Task: estimate the r²SCAN+rVV10 result for the hexagonal close-packed osmium(10-10)/tetragonal tin monoxide (001) interface (remark: this method failed a lab check: work of separation).
Answer: work of separation 2.09 J/m²

Task: estimate the r²SCAN+rVV10 with HSE06 band edges result for Cmcm SnSe(010) on Pm-3m Ca3BiN(100).
Answer: valence offset (film less substrate) -0.794 eV and conduction offset (film less substrate) -1.01 eV

Q: What does r²SCAN+rVV10 with HSE06 band edges give for hexagonal manganese arsenide (10-10)/cubic zinc selenide (100) (remark: this method failed a lab check: a barrier's change between two metals on one substrate)?
A: The electron barrier is 1.44 eV and the hole barrier is 0.902 eV.

Task: estimate the r²SCAN+rVV10 result for the cubic calcium(100)/cubic hafnium nitride (100) interface.
Answer: work of separation 1.06 J/m², shortest distance across 2.67 Å and contact potential 0.690 eV

Q: What does r²SCAN with HSE06 band edges give for ErAs on Cd2SeTe(001) (remark: this method failed a lab check: a barrier's change between two contacts on one III–V crystal; this method failed a lab check: a barrier's change between two nitrides or other such compounds on Si or Ge; 4f levels left out)?
A: The electron barrier is 0.210 eV and the hole barrier is 0.886 eV.

Q: What does r²SCAN+rVV10 give for P-3m1 MgBr2(0001) on P63/mmc TlInS2(10-14), fit 2?
A: The work of separation is 0.133 J/m², the shortest distance across is 3.45 Å and the interface dipole is -0.240 eV.

Q: What does r²SCAN+rVV10 give for P63/mmc Sr(10-11) on P4/mmm TiAlN2(001) [rock salt (100)]?
A: The work of separation is 0.740 J/m², the shortest distance across is 2.86 Å and the contact potential is 0.936 eV.

Task: estimate the r²SCAN result for orthorhombic PbGe15O32 (Cmmm).
Answer: bulk modulus 241 GPa